KAgZnTe2 (Pnma), temperature: 300; Boltzmann equation in r2SCAN+rVV10; Tr(κL)/3 at 300 K from DFT (r2SCAN) and the Boltzmann transport equation: 0.62 W m-1 K-1; lattice contribution to the thermal conductivity along the least conducting axis at 300 K, calculated by solving the BTE with the r²SCAN functional: 0.50 W m-1 K-1; κL anisotropy (max/min) at 300 K from the r²SCAN phonon BTE: 1.50; mean fractional phonon linewidth ⟨Γ/ω⟩ at T = 300 K from vdW-corrected r²SCAN: 6.3 %; proportion of κ_lat due to interband phonon tunnelling at 300 K (r2SCAN with vdW interactions): 22 %
rhombohedral BiFeO3 (R3c), start: r²SCAN; G₀W₀@r2SCAN; fundamental gap from single-shot GW on top of r²SCAN: 2.86 eV; minimum direct quasiparticle gap within a single spin channel (G_0W_0, r²SCAN starting point): 2.95 eV; energy separation between spin-up and spin-down conduction band edges from one-shot GW on r2SCAN: 0.00 eV; valence band edge spin splitting (G0W0 on r2SCAN): 0.00 eV
LiGaTi2O6 (P-31m); r²SCAN; bulk modulus B: 192 GPa
Sc11Rh4Al9 (Cmmm); r²SCAN; total magnetic moment per atom: 0.00 μB/atom